First-principles data

| Formula | Space group | Case | Functional | Near-Fermi-level density of states (DOS, window half-width ≈ 0.4 eV) [states/eV per atom] |
|---|---|---|---|---|
| TiSi | Cmmm, no. 65 | arsenic at the silicon position, (010)-oriented, in-plane biaxial strain of +0.8%, 1 of 16 sites doped | PBEsol | 0.612 |